DFT results

formula, case, functional, remark, ¹⁷O quadrupolar coupling constant C_Q [MHz]
amorphous 2:1:3 indium-gallium-zinc oxide, "O atom (bonded to 2 In and 1 Ga; 2.95 Å from the defect) at an O vacancy holding one H (charge -1; as H on metal; the missing O was bonded to 2 In, 1 Ga and 1 Zn; nearest metals In at 1.8 Å, In at 2.2 Å, Ga at 2.4 Å, Zn at 2.8 Å and Zn at 3.4 Å)", HSE06 on r2SCAN geometries, "such values missed their lab check; a learned potential made the glass; it may ionize in a larger cell; metals trap two of the electrons, and in HSE06 such forms are almost never as stable as charge +1; includes a lasting rearrangement of the glass; the sign means little, as η is near 1", 4.97
Ga₂O₃ (amorphous), "O atom (bonded to 3 Ga; 3.68 Å from the defect) at interstitial H (charge -1; as H on metal; nearest metals Ga at 1.6 Å, Ga at 2.0 Å, Ga at 2.7 Å, Ga at 2.9 Å and Ga at 2.9 Å)", HSE06 on r2SCAN geometries, such values missed their lab check; a learned potential made the glass; usually not the lowest form at this charge, 6.04